First-principles data

formula, system, theory, remark, ionic polarization calculated from formal charges [μC cm⁻²]
BaTiO3-based perovskite alloy with 2 Na on the Ba sublattice and 2 Nb on the Ti sublattice per 8 formula units, "one quasi-random cell, stress-free, space group Cm, pseudocubic axes a ≤ b ≤ c", LDA, "not checked against measurements; the cell is polar, so this may be a frozen ferroelectric's response; includes local shifts around the defects", 18.5
perovskite (SrZrO3)_8 cell with 1 H inserted interstitially and Al occupying 1 of the Zr positions, "lowest arrangement found, stress-free, space group P1, pseudocubic axes a ≤ b ≤ c", LDA, "not checked against measurements; the cell is polar, so this may be a frozen ferroelectric's response; includes local shifts around the defects", 1.4
perovskite CaTiO3 supercell of 8 formula units with 1 Ca replaced by Bi and another 1 by Na, "lowest arrangement found, stress-free, space group Pm, pseudocubic axes a ≤ b ≤ c", r2SCAN+rVV10, "not checked against measurements; the perovskite cell's tilts and polarity may come from its cation order; the cell is polar, so this may be a frozen ferroelectric's response; includes local shifts around the defects", 12.2
a (101) superlattice of rutile TiO2 and HfO2, "1 and 3 cation planes in turn, stress-free, space group Pc, the ideal rutile cell's axes", r2SCAN+rVV10, "not checked against measurements; the cell is polar, so this may be a frozen ferroelectric's response; undoped rutile TiO2 comes out much too soft", 8.2